DFT results

Crystal & Symmetry & Case & Theory & Result & measured \\
\hline
AsB2N & P-4m2 & - & GFN1-xTB (tight binding) & bulk elastic modulus 219 GPa & - \\
SnBiSbTe4 & C2/m & sheet, 2 layers & r2SCAN+rVV10 & VBM depth below vacuum 4.93 eV & - \\
rock-salt CNb & Fm-3m & - & PET-OMat-S (machine-learned potential) & polycrystalline shear modulus in the Voigt-Reuss-Hill approximation 149.9 GPa; isotropic Young's modulus in the Voigt–Reuss–Hill (VRH) scheme 382.3 GPa; C11 582.1 GPa; C12 134.2 GPa; C44 114.0 GPa & shear modulus 167 GPa (average shear modulus), Young's modulus 580 GPa, C11 620 GPa (rock salt, single crystal), C12 200 GPa (rock salt, single crystal), C44 150 GPa (rock salt, single crystal) \\
N2TiZr & R-3m & neutral antisite Zr on the Ti sublattice, 32-atom cell & PBE & average displacement of first-nearest-neighbor atoms away from the defect site 0.057 Å; largest atomic shift in the host crystal 0.064 Å & - \\